[ωB97M-V//r2SCAN+rVV10] glassy GaF3, ligand transfer F* + SiHCl(CH3)2 → Cl* + SiHF(CH3)2, which hands Cl to a top Ga atom (originally bonded to 5 F), lateral cell area of 1.39 nm² (remark: not checked against measurements; one site of one small amorphous model): energy of the most strongly bound state found relative to the separated reactants = -1.42 eV, ΔE_rxn from the most strongly bound state found to the separated products = 0.64 eV